NiCoSr in #74 by DFT (r2SCAN) => calculated density 6.54 g cm⁻³
BiPd₄La₂Sb₃ in #115 by DFT (r2SCAN) => calculated density 9.05 g cm⁻³
Zn₃CuPd₄ in #139 by DFT (r2SCAN) (remark: elastically unstable) => calculated density 10.4 g cm⁻³
BaSr15Ca4 in P4/mmm by DFT (r2SCAN) => calculated density 2.45 g cm⁻³